The (010) surface of CaMnF6 [C2/m] (5.7 Å film) was studied in r²SCAN+rVV10, where its ionization potential equals 8.59 eV.
A 2D sheet of S4 Sn1 V1 [Pmn21] (2 layers) was studied in r²SCAN+D3(BJ) (remark: doubtful: the cells may differ in a second way, such as a distortion that only some of them made, so their differences needn't come from the stated change), where its ionization potential equals 6.36 eV.
A 2D sheet of Cr1 Ga1 Se3 [P21/m] (1 layer) was studied in r²SCAN+rVV10, where its ionization potential equals 5.77 eV.
A (001) slab of Mg2 O3 Zn1 (about 13 Å thick ({100} on the underlying cubic axes), with Cd for the outermost Zn) was studied in HLE17, where its ionization potential equals 4.34 eV.
The (010) surface of ScBiSe3 [P21/m] (5.9 Å film) was studied in DFT-PBEsol, where its ionization potential equals 4.90 eV.
Te substituting for P in a sheet of RhPCl2 (1 in 9) was studied in DFT-r2SCAN (remark: doubtful), where its ionization potential equals 6.04 eV.
The (001) face of trirutile nickel tantalate (18.0 Å film) was studied in EV93, where its ionization potential equals 6.13 eV.
Within r²SCAN+D3(BJ), the (100) face of Br4 Fr5 I1 [Immm] (10.5 Å film) is found to have an ionization potential of 5.25 eV.
Within optPBE-vdW, the (010) face of Sc1 Te3 Y1 [P21/m] (4.2 Å film) is found to have an ionization potential of 5.76 eV.
The (0001) surface of hexagonal YH3O3 [P63/m] (8.7 Å film) was studied in DFT-PBEsol, where its ionization potential equals 5.50 eV.
The (11-20) face of As1 Cu1 Mg1 [P3m1] (6.2 Å film) was studied in DFT-PBEsol, where its ionization potential equals 4.77 eV.
A (010) film of Ca2PbSnO6 (about 12 Å thick (on the ordered crystal's own axes), with Se for the outermost O) was studied in vdW-DF2, where its ionization potential equals 6.47 eV.